- hydroxylated wurtzite ZnO(0001) (5.6 bridging OH/nm²) following adsorption of 5.5 HCl/nm², 1.08 nm² cell: r2SCAN+rVV10 (remark: a rebuilt layer, which a real surface needn't reach; from a provisional projection; the polar slab has an unscreened field) mean Cl-Zn ICOHP (added Cl bonded to 1 Zn) -2.19 eV, mean Cl-Zn bond order ICOBI (added Cl bonded to 1 Zn) 0.32